Simulation summary

Task: estimate the rev-vdW-DF2 result for the band of the antisymmetric Hf-N stretch of N bonded to two C and Hf (mixed with the rock of CH3 bonded to C; skeletal bend at N bonded to two C and Hf; one mode per cell) at the reacting site after the step Si-H* + Hf(NEtMe)4 → Si-Hf(NEtMe)3* + HNEtMe on Si(111) with 100% of its topmost atoms present as Si–H (one H each) (lateral cell size 1.2 nm²) (remark: the product may have lower forms).
Answer: harmonic wavenumber 567 cm-1

Q: What does CCSD(T)//ωB97X-D3(BJ) give for the removal of one bromine atom from an isolated SeO2Br molecule to leave SeO2 (remark: not checked against measurements)?
A: The bond dissociation energy at 0 K is 0.02 eV.

Task: estimate the r²SCAN+rVV10 result for the reaction HfCl3* → HfCl2* + Cl* (further dissociation; following HfCl4 → HfCl3* + Cl*; the grafted Hf is bonded to three O of the surface) on clean alpha-Al2O3 (0001) (1.37 nm² slab cell).
Answer: Bader charge of the reacting O atom at the transition state -1.72 e, Bader charge of the reacting Al atom at the transition state 2.55 e, Bader charge of the reacting Hf atom at the transition state 2.56 e and Bader charge of the reacting Cl atom at the transition state -0.83 e

Q: What does RPBE//rev-vdW-DF2 give for the elementary step Ru(cyclo[CCHCHCHCHCH])(ads) → Ru(ads) + cyclo[CCHCHCHCHCH](ads) on the Ru(10-11) surface?
A: The activation barrier from the adsorbed reactant is 0.57 eV.

Task: estimate the r²SCAN+rVV10 result for H2 adsorbed on amorphous SiO2 with 4.1 OH per nm², carrying the product of O-H* + MoOF4 → O-MoOF3* + HF (lateral cell area: 1.45 nm²) (remark: one patch of a glass that a learned potential made; the slab has a lower form).
Answer: shortest distance from the molecule's H to the surface's Si 3.41 Å and net Bader charge of the adsorbed molecule 0.00 e

Task: estimate the PBE0-D3(BJ)//ωB97X-D3(BJ) result for the gas-phase dissociative ionization e⁻ + SiMeBr3 → SiMeBr2 + Br⁺ + 2 e⁻ (remark: not checked against measurements).
Answer: thermochemical threshold energy at 0 K 15.63 eV

Task: estimate the ωB97M-V/SMD//B3LYP-D4 result for the second intermediate in the aqueous cleavage of the Si-N bond of Si(NH2)3-NHSi(NH2)3 (a cluster model of silicon nitride) by HF2⁻ (3 further explicit waters, etchant at 1 mol/L, associative path; at this point: adduct).
Answer: Si-N Wiberg bond order (bond to the leaving group) 0.54, intrinsic atomic orbital charge on the central Si 1.77 e, intrinsic atomic orbital charge on the leaving N -1.00 e and Si-F Wiberg bond order (new bond) 0.49

Task: estimate the ωB97M-V//r²SCAN+rVV10 result for the reaction Ga* + 3 F* + 3 HI(g) → Ga vacancy + GaI3(g) + 3 HF(g) at a top Ga atom (originally bonded to 5 F) on five-coordinate site of GaF3(01-12) (lateral cell area of 2.01 nm²) (remark: r2SCAN+rVV10 missed its lab check on which materials etch).
Answer: overall reaction energy per atom removed 2.83 eV

Q: What does LAK on r²SCAN geometries give for an In atom (bonded to 5 O; to 6 O without the defect; 2.01 Å from the defect) at an O vacancy (charge 0; the missing O was bonded to 3 In; nearest metals In at 1.7 Å, In at 1.9 Å, In at 2.0 Å, Zn at 3.1 Å and Zn at 3.4 Å) in InGaZnO4 (amorphous, low density, 4.75 g/cm³) (remark: such values missed their lab check, which had only other elements; a learned potential made the glass)?
A: The quadrupole coupling C_Q of ¹¹⁵In is -251 MHz.

Q: What does LAK + Boltzmann transport give for fcc Ir(100) with 7.6 C atoms per nm², deposited at random and annealed (mean of 2 samples, 118 Å² surface cell) (remark: the same calculation in r2SCAN missed its lab check)?
A: The diffuseness 1 - p of electron scattering (share of drift momentum lost, 0 if specular) is 0.685 and the added resistivity times thickness per surface of a thick film is 5.14 μΩ cm nm.

Q: What does HSE06 on r²SCAN geometries give for an O atom (of a hydroxyl; neighbours Zn at 1.98 Å (which has 4 O), Ga at 2.08 Å (5 O), In at 2.21 Å (5 O); H at 1.016 Å; 1.02 Å from the defect) at interstitial H (charge -1; as a hydroxyl; nearest metals Zn at 2.2 Å, Ga at 2.5 Å, Ga at 2.7 Å, In at 2.8 Å and Ga at 3.0 Å) in amorphous In-Ga-Zn oxide (In:Ga:Zn = 1:3:2) (remark: such values missed their lab check; a learned potential made the glass; it may ionize in a larger cell; metals trap two of the electrons, and in HSE06 such forms are almost never as stable as charge +1; includes a lasting rearrangement of the glass)?
A: The quadrupole coupling C_Q of ¹⁷O is -2.19 MHz and the field-gradient asymmetry η is 0.82.

Q: What does r2SCAN give for an O atom (neighbours Ga at 1.93 Å (which has 3 O), Zn at 1.97 Å (4 O), Ga at 2.05 Å (5 O), In at 2.25 Å (5 O); 2.41 Å from the defect) at an O vacancy holding one H (charge 0; as H on metal; the missing O was bonded to 1 In and 2 Ga; nearest metals Ga at 1.8 Å, Ga at 1.9 Å, In at 2.2 Å, Ga at 3.5 Å and Ga at 3.8 Å) in amorphous mixed oxide of indium, gallium and zinc in the atomic proportions 2:3:1 (remark: a learned potential made the glass; this form is never the stable one in HSE06)?
A: The net s spin on the atom (in its PAW sphere) is 0.005 electrons and the net p spin on the atom (in its PAW sphere) is 0.037 electrons.

Q: What does rev-vdW-DF2 give for the reaction RhCp(CO)2* → Rh(CO)2* + (Cp)* on Rh(111) precovered with 5.7 NH per nm² (simulation cell of 1.57 nm² in the surface plane) (remark: the barrier may be too high, as the path starts above the reactants' lowest state; DFT didn't follow the whole path)?
A: The Rh-C distance in the transition state (breaking bond) is 2.23 Å, the magnitude of the transition state's imaginary frequency (rigid slab) is 71 cm-1, the net Bader charge on the adsorbate in the transition state is -0.49 e and the zero-point correction to the forward barrier is -0.06 eV.

Q: What does r²SCAN + spin-orbit coupling give for Ca2 Ir2 Si1 (C2/c, monoclinic) (r2SCAN-relaxed structure, b < c < a)?
A: The mean Fermi velocity is 4.42 ×10⁵ m/s.

Q: What does LAK on r²SCAN geometries give for an O atom (bonded to 3 In and 1 Zn; 3.42 Å from the defect) at an O vacancy (charge +2; the missing O was bonded to 3 In; nearest metals In at 2.4 Å, In at 2.6 Å, In at 2.9 Å, In at 2.9 Å and Zn at 3.2 Å) in amorphous mixed oxide of indium, gallium and zinc in the atomic proportions 10:1:1 (remark: such values missed their lab check; a learned potential made the glass)?
A: The quadrupole coupling C_Q of ¹⁷O is -2.25 MHz.

Q: What does r2SCAN give for the point defect Rh_Si in beta-Si3N4 (energetically preferred configuration in each charge state) (remark: not checked against measurements)?
A: The transition level above valence band (0/-1) is 1.72 eV, the pressure coefficient of the transition level's height above the valence band (0/-1) is 17 meV/GPa and the pressure coefficient of the transition level's depth below the conduction band (0/-1) is -3 meV/GPa.

Q: What does rev-vdW-DF2 with HSE06 band edges give for the point defect Y_Zr in monoclinic ZrO2 (chemical potentials referenced to the elemental phases) (remark: not checked against measurements)?
A: The formation energy with Fermi level in mid gap is 0.66 eV and the most stable charge with Fermi level in mid gap is -1 e.

Task: estimate the ωB97M-V//ωB97X-D3(BJ) result for gaseous RuF3⁻ (quintet, anion of: ruthenium trifluoride).
Answer: electronic energy of the triplet relative to the quintet 0.25 eV

Q: What does r²SCAN-D4/SMD//B3LYP-D4 give for the scission of the Si-N bond of Si(NHSiH3)(NH2)2-NHSiH3 (a Si3N4 model cluster) by HF2⁻ in aqueous solution (explicit solvation by 3 further H2O, 1 mol dm⁻³ etchant, associative mechanism as an alternative to the lowest route found) (remark: this method missed its lab check; ωB97M-V's Si-N barriers are far below those from measured etch rates)?
A: The Gibbs energy barrier at 25 °C (largest rise from the reactants or any minimum reached first) is 61.9 kJ/mol.

Task: estimate the r²SCAN+rVV10 result for polar orthorhombic (Pca21) Hf0.5Zr0.5O2 with Sn on 6.25% of the cation sites (stress-free, one quasi-random Hf15Zr15Sn2O64 cell).
Answer: effective coordination number of O 3.4 and mean bond length of O 2.136 Å

Task: estimate the binary-encounter-Bethe (BEB) theory on Hartree-Fock orbitals with an ωB97M-V threshold result for gaseous WOCl (name: chlorooxotungsten) (remark: not checked against measurements; Hartree-Fock's electronic state may differ from DFT's).
Answer: peak total electron-impact ionization cross section 8.75 Å² and electron energy at the peak of the ionization cross section 77 eV

Task: estimate the PBEsol result for (Ca, Hf)-codoped w-AlN with Ca on 8.33% and Hf on 8.33% of cation sites ((0001) film, ε_xx = ε_yy = 0%, single SQS cell (Al40Ca4Hf4N48), single ferroelectric domain) (remark: not checked against measurements).
Answer: piezoelectric constant e33 1.83 C/m², piezoelectric constant e31 -0.68 C/m², piezoelectric constant e15 -0.36 C/m² and piezoelectric constant e31,f of a clamped film -1.48 C/m²

Q: What does r²SCAN+rVV10 give for an unsupported 8-cation-layer (101) slab cleaved from ferroelectric o-Hf0.5Zr0.5O2 (Pca21) (clean slab, biaxial strain of +3%, polar axis along c, alternating Hf/Zr layers) (remark: this method missed its lab check; it may have no barrier to the lower form; only metastable)?
A: The change from the bulk in the spacing between cation layers 7 and 8 (counted from the polarization's positive face) is -9.2 %.

Q: What does PBEsol give for a Ni monomer on W(110) (remark: the same calculation in r2SCAN+rVV10 missed its lab check on metal adatoms)?
A: The adsorption energy from the free atom (negative if bound) is -5.461 eV.